DFT results

The reaction Si-H* + HfCp(NMe2)3 → Si-NMe2* + HfH(C5H5)(NMe2)2 (HfCp(NMe2)3 = (cyclopentadienyl)tris(dimethylamido)hafnium) on Si(100)-2×1:H, with a single H on every dimer atom (1.18 nm² periodic slab model) was studied in rev-vdW-DF2//r2SCAN+rVV10 (remark: r2SCAN+rVV10 missed its lab check on barriers; a lower path may exist), where its activation barrier relative to the adsorbed state equals 1.08 eV and its saddle-point energy relative to the isolated reactants equals 0.44 eV.

Within ωB97M-V//r2SCAN+rVV10, the reaction O-HfCl3* + Me2NNH2 → O-HfCl2(NHNMe2)* + HCl (co-reactant's ligand exchange; following O-H* + HfCl4 → O-HfCl3* + HCl; the grafted Hf is bonded to one O and one OH of the surface) on α-cristobalite SiO2(101) with 4.9 single silanols per nm² (1.63 nm² cell) (remark: r2SCAN+rVV10 missed its lab check on barriers; a barrierless path may exist; a lower path may exist; the saddle may be that of another motion) is found to have an E_a from the adsorbed state of 1.08 eV, an energy of the transition state above the separated reactants of -0.20 eV, a barrier for the back reaction out of an intermediate of 0.34 eV and an energetic span of the reaction path, desorption included (largest rise from any state to a later one) of 1.44 eV.